Computed values

With DFT (r2SCAN), we obtain for interstitial O in Ti2GeSi (P21/m) a binding energy of an extra oxygen atom to the host lattice of 1.63 eV, a volume change on inserting one O atom of 10.6 Å^3 and a ΔM_tot of the cell on adding one O atom of 0.00 μB.

Calculations on kesterite SnBeCu2S4 with derived from HSE06, and from the study of doping limits (r2SCAN, against HSE06's band edges) yield a separation of the n-type and p-type Fermi-level pinning energies of 0.89 eV.